Calculations on N on O's site near the interface of amorphous SiO2 on amorphous InGaZnO4 (model 2) (1.8 Å into the a-SiO2 from interface 1) with HSE06 (remark: one site in one model; this method missed its lab check) yield an ε(+2/+1) − E_VBM, a-InGaZnO4 of 0.96 eV, an ε(+1/0) − E_VBM, a-InGaZnO4 of 1.45 eV and an ε(0/-1) − E_VBM, a-InGaZnO4 of 2.48 eV.
Calculations on an O vacancy with added N near the interface of amorphous Al2O3 on amorphous InGaZnO4 (2.4 Å into the amorphous InGaZnO4 from interface 1) with HISS (remark: one site in one model; includes a wider rearrangement of the stack; the same calculation in HSE06 missed its lab check) yield an ε(+1/-1) − E_VBM, a-InGaZnO4 of 2.45 eV.